Simulation summary

Calculations on a vacant Si site on the Nb–Si-terminated (11-20) surface of NbSi2 in the C40 structure (non-reconstructed surface, lowest-γ termination) with PBEsol + transition-state theory with r2SCAN vibrations (remark: the same calculation in r2SCAN missed its lab check on pure metals' adatoms; its lowest form is Si vacancy plus Si on Nb's site plus Nb on Si's site; a lower path may exist; this ideal face wouldn't be stable in equilibrium) yield a log10 of the in-plane defect diffusivity perpendicular to [001] in cm²/s at 300 °C of -14.0, a log10 of the surface diffusion coefficient for mass transport times layer thickness, δD_s in cm³/s, at 100 °C across [001] for the stoichiometric crystal of -46.1, a log10 of the surface diffusion coefficient for mass transport times layer thickness, δD_s in cm³/s, at 300 °C across [001] for the stoichiometric crystal of -33.1 and a log10 of the surface diffusion coefficient for mass transport times layer thickness, δD_s in cm³/s, at 400 °C across [001] for the stoichiometric crystal of -29.4.